At the ωB97M-V/SMD//B3LYP-D4 with 12 explicit outer waters plus a DLPNO-CCSD(T) correction found without them level, the aqueous half-reaction [Sn(C6H4O2)(OH)2(H2O)2] + 2 H⁺ + 2 e⁻ ⇌ [Sn(C6H4O2)(H2O)2] + 2 H2O (ligand, in any protonation state: catecholate) (remark: the method's mean absolute error on like measurements is 0.09 V) shows a standard electrode potential relative to the standard hydrogen electrode (SHE) of 0.05 V. According to ωB97M-V/C-PCM//B3LYP-D4 with no outer waters and a literature proton hydration energy, the aqueous half-reaction [RuF(OH)3(H2O)2] + e⁻ ⇌ [RuF(OH)3(H2O)2]⁻ (remark: the same calculation in ωB97M-V/SMD missed its lab check) has a standard electrode potential relative to the standard hydrogen electrode (SHE) of 0.05 V. At the r2SCAN-D4/SMD//B3LYP-D4 with no outer waters and a literature proton hydration energy level, the aqueous half-reaction [Cu(C7H5O2)(H2O)5]⁺ + e⁻ ⇌ [Cu(C7H5O2)(H2O)2] + 3 H2O (ligand, in any protonation state: benzoate) (remark: the same calculation in ωB97M-V/SMD missed its lab check; the method's mean absolute error on like measurements is 0.26 V) shows a standard electrode potential relative to the standard hydrogen electrode (SHE) of 0.15 V. At the ωB97M-V/SMD//B3LYP-D4 with 12 explicit outer waters level, the aqueous half-reaction [SnF3(OH)(H2O)2] + 2 e⁻ ⇌ [SnF3(OH)]²⁻ + 2 H2O (remark: the method's mean absolute error on like measurements is 0.19 V) shows a standard electrode potential relative to the standard hydrogen electrode (SHE) of -0.27 V. According to r2SCAN-D4/SMD//B3LYP-D4 with 12 explicit outer waters, the aqueous half-reaction [MoO3F(H2O)2]⁻ + e⁻ ⇌ [MoOF(OH)4]²⁻ (remark: the method's mean absolute error on like measurements is 0.30 V) has a standard electrode potential relative to the standard hydrogen electrode (SHE) of -0.74 V. At the r2SCAN-D4/SMD//B3LYP-D4 with 12 explicit outer waters level, the aqueous half-reaction [Sn(H2O)6]⁴⁺ + 2 e⁻ ⇌ [Sn(H2O)5]²⁺ + H2O (remark: the method's mean absolute error on like measurements is 0.30 V) shows a standard electrode potential relative to the standard hydrogen electrode (SHE) of 0.43 V. According to PBE0-D3(BJ)/SMD//B3LYP-D4 with no outer waters and a literature proton hydration energy, the aqueous half-reaction [MoF2(OH)2(H2O)2] + e⁻ ⇌ [MoF2(OH)2(H2O)2]⁻ (remark: the same calculation in ωB97M-V/SMD missed its lab check; the method's mean absolute error on like measurements is 0.38 V) has a standard electrode potential relative to the standard hydrogen electrode (SHE) of -0.94 V. At the r2SCAN-D4/SMD//B3LYP-D4 with no outer waters level, the aqueous half-reaction [Ge(OH)3(H2O)2]⁺ + 2 H⁺ + 2 e⁻ ⇌ [Ge(OH)(H2O)3]⁺ + H2O (remark: the same calculation in ωB97M-V/SMD missed its lab check; the method's mean absolute error on like measurements is 0.26 V) shows a standard electrode potential relative to the standard hydrogen electrode (SHE) of -0.24 V. At the r2SCAN-D4/SMD//B3LYP-D4 with 12 explicit outer waters level, the aqueous [Pd(OH)3(H2O)3]⁺/[Pd(OH)3(H2O)]⁻ redox couple (2 e⁻, 2 H2O released on reduction) (remark: the method's mean absolute error on like measurements is 0.30 V) shows a standard electrode potential relative to the standard hydrogen electrode (SHE) of 0.84 V. At the r2SCAN-D4/SMD//B3LYP-D4 with 12 explicit outer waters level, the aqueous half-reaction [Pt(OH)3(H2O)3]⁺ + 2 e⁻ ⇌ [Pt(OH)3(H2O)]⁻ + 2 H2O (remark: the method's mean absolute error on like measurements is 0.30 V) shows a standard electrode potential relative to the standard hydrogen electrode (SHE) of 0.38 V. According to r2SCAN-D4/SMD//B3LYP-D4 with no outer waters, the aqueous half-reaction [SnCl2(OH)4]²⁻ + 2 H⁺ + 2 e⁻ ⇌ [SnCl2(OH)2]²⁻ + 2 H2O (remark: the same calculation in ωB97M-V/SMD missed its lab check; the method's mean absolute error on like measurements is 0.26 V) has a standard electrode potential relative to the standard hydrogen electrode (SHE) of 0.07 V. According to r2SCAN-D4/SMD//B3LYP-D4 with 12 explicit outer waters, the aqueous half-reaction [SnF2(OH)2(H2O)2] + 2 e⁻ ⇌ [SnF2(OH)2]²⁻ + 2 H2O (remark: the method's mean absolute error on like measurements is 0.30 V) has a standard electrode potential relative to the standard hydrogen electrode (SHE) of -0.36 V. At the r2SCAN-D4/SMD//B3LYP-D4 with no outer waters and a literature proton hydration energy level, the aqueous half-reaction [Mn(HO2)(H2O)5]²⁺ + e⁻ ⇌ [Mn(HO2)(H2O)5]⁺ (ligand, in any protonation state: peroxide) (remark: the same calculation in ωB97M-V/SMD missed its lab check; the method's mean absolute error on like measurements is 0.26 V; spin-contaminated) shows a standard electrode potential relative to the standard hydrogen electrode (SHE) of 0.39 V. At the ωB97M-V/SMD//B3LYP-D4 with no outer waters level, the aqueous half-reaction [TeOF5]⁻ + 2 H⁺ + 2 e⁻ ⇌ [TeF5]⁻ + H2O (remark: this method missed its lab check; the method's mean absolute error on like measurements is 0.49 V) shows a standard electrode potential relative to the standard hydrogen electrode (SHE) of 1.37 V. According to DLPNO-CCSD(T)/CBS//B3LYP-D4 plus ωB97M-V/SMD solvation with no outer waters, the aqueous [SnF(OH)4(H2O)]⁻/[SnF(OH)2]⁻ redox couple (reduction consumes 2 H⁺ and 2 e⁻ and releases 3 H2O) (remark: the same calculation in ωB97M-V/SMD missed its lab check; the method's mean absolute error on like measurements is 0.29 V) has a standard electrode potential relative to the standard hydrogen electrode (SHE) of 0.24 V. At the LC-ωPBE-D3(BJ)/SMD//B3LYP-D4 with no outer waters level, the aqueous half-reaction [Cu(OH)3(H2O)] + H2O + H⁺ + e⁻ ⇌ [Cu(OH)2(H2O)3] (remark: the same calculation in ωB97M-V/SMD missed its lab check; the method's mean absolute error on like measurements is 0.44 V) shows a standard electrode potential relative to the standard hydrogen electrode (SHE) of 1.97 V. At the PBE0-D3(BJ)/SMD//B3LYP-D4 with 12 explicit outer waters level, the redox pair [NiCl2(H2O)4]⁺/[NiCl2(H2O)4]⁰ (aqueous, n = 1) (remark: the method's mean absolute error on like measurements is 0.19 V) shows a standard electrode potential relative to the standard hydrogen electrode (SHE) of 2.39 V. At the r2SCAN-D4/SMD//B3LYP-D4 with no outer waters level, the aqueous half-reaction [WO(OH)4(H2O)]⁻ + H⁺ + e⁻ ⇌ [W(OH)5(H2O)]⁻ (remark: the same calculation in ωB97M-V/SMD missed its lab check; the method's mean absolute error on like measurements is 0.26 V) shows a standard electrode potential relative to the standard hydrogen electrode (SHE) of -1.51 V. At the ωB97M-V/C-PCM//B3LYP-D4 with no outer waters and a literature proton hydration energy level, the aqueous half-reaction [MoOCl2(OH)2(H2O)]⁻ + e⁻ ⇌ [MoCl2(OH)4]²⁻ (remark: the same calculation in ωB97M-V/SMD missed its lab check) shows a standard electrode potential relative to the standard hydrogen electrode (SHE) of -0.82 V. According to ωB97M-V/C-PCM//B3LYP-D4 with no outer waters and a literature proton hydration energy, the aqueous half-reaction [Fe(C3H4N2)(H2O)5]³⁺ + e⁻ ⇌ [Fe(C3H4N2)(H2O)5]²⁺ (ligand, in any protonation state: imidazole) (remark: the same calculation in ωB97M-V/SMD missed its lab check) has a standard electrode potential relative to the standard hydrogen electrode (SHE) of 2.26 V. According to ωB97M-V/SMD//B3LYP-D4 with no outer waters and a literature proton hydration energy, the aqueous half-reaction [RuF6]²⁻ + e⁻ ⇌ [RuF6]³⁻ (remark: this method missed its lab check; the method's mean absolute error on like measurements is 0.49 V) has a standard electrode potential relative to the standard hydrogen electrode (SHE) of -0.12 V. According to LC-ωPBE-D3(BJ)/SMD//B3LYP-D4 with no outer waters, the aqueous half-reaction [RuO2(H2O)4]²⁺ + 2 H⁺ + 2 e⁻ ⇌ [RuO(H2O)5]²⁺ (remark: the same calculation in ωB97M-V/SMD missed its lab check; the method's mean absolute error on like measurements is 0.44 V) has a standard electrode potential relative to the standard hydrogen electrode (SHE) of 1.69 V. At the ωB97M-V/SMD//B3LYP-D4 with no outer waters level, the aqueous half-reaction [MoO2F(OH)(H2O)2] + H⁺ + e⁻ ⇌ [MoOF(OH)2(H2O)2] (remark: this method missed its lab check; the method's mean absolute error on like measurements is 0.49 V) shows a standard electrode potential relative to the standard hydrogen electrode (SHE) of 0.22 V. According to ωB97M-V/SMD//B3LYP-D4 with 12 explicit outer waters, the aqueous half-reaction [Fe(NH3)4(H2O)2]³⁺ + e⁻ ⇌ [Fe(NH3)4(H2O)2]²⁺ (remark: the method's mean absolute error on like measurements is 0.19 V; a species may have a lower form) has a standard electrode potential relative to the standard hydrogen electrode (SHE) of 1.01 V.